Calculations on ScTaC2 (space group R-3m, #166) with PET-OMAD-S (machine-learned potential) yield a V/N of 11 Å³/atom.
Calculations on WNbAl10 (space group P312, #149) with DFT-r2SCAN yield a V/N of 16 Å³/atom.
With DFT-PBEsol, we obtain for ordered Co2Si0.75Ge0.25 (space group Pm, #6) (no spin) a V/N of 10 Å³/atom.
With DFT-PBEsol, we obtain for LuOs2Si2 (space group I4/mmm) (-3% biaxial strain in the (100) plane) a V/N of 16 Å³/atom.